First-principles data

## O-vacancy defect close to the Al2O3 (amorphous)/SnO(001) heterointerface, 1.1 Å into the amorphous Al2O3 from interface 1, total charge +1, reaction: H in the O vacancy → the vacancy + H on a nearby anion
HSE06+D3(BJ) results
remark: one path at one site in one model; not checked against measurements
Ea (forward): 2.06 eV
back-reaction barrier, Eb,rev: 1.58 eV
total-energy change from initial to final state: 0.48 eV